Calculated properties

Pt5Rh2Al7 [Cmmm, orthorhombic] | r2SCAN | energy of formation -1.04 eV per atom
CaPb2Te3 [Immm, orthorhombic], +1% uniaxial deformation along [010] | BLYP | mean electron mass 0.17 electron masses
Ir4Ni5Pt [Amm2] | r2SCAN (remark: doubtful) | volume 12.6 Å³ per atom
FeIn2SnO6 [R-3, rhombohedral], alternating spin-up and spin-down (10-11) planes | r2SCAN | largest spin moment on one atom 3.599 μB
Mn4NiAl5 [P4/mmm, tetragonal] | PBEsol+DMFT | largest lasting moment of a d shell in the paramagnet 2.547 μB | largest instantaneous moment of a d shell 2.959 μB
FeCoSi [P6_3/mmc, hexagonal] | MACE-MPA-0 (machine-learned potential) | elastic constant C44 47.49 GPa | Poisson's ratio (Hill average) 0.356 | longitudinal speed of sound in a polycrystal 6.595 km/s | transverse speed of sound in a polycrystal 3.117 km/s | elastic Debye temperature 467.4 K
AlNbCN [C2/m, monoclinic] | MACE-MPA-0 (machine-learned potential) | lowest optical phonon at the zone centre (negative if imaginary) 54.96 cm⁻¹
Hf2NiSi2 [C2/m, monoclinic] | PBEsol | volume 15.3 Å³ per atom
SrIrNi [Imma, orthorhombic], +1.6% uniaxial deformation along [100] | r2SCAN | longest distance from Ni to its first shell of neighbours 2.671 Å | mean transverse strain -0.642 %
Pd2CuSn [Pmma, orthorhombic] | LDA (remark: doubtful: it includes the strain energy of another functional's geometry) | energy of formation -0.35 eV per atom
VS3 [Cmcm] | HSE06+D3(BJ) (remark: not the ground state; doubtful: a missing or small moment may come from starting with too little spin, or none) | energy of formation -0.80 eV per atom
InZrSc5Sn [Amm2, orthorhombic] | N12 | density of states within about 0.2 eV of the Fermi level 1.717 states/eV per atom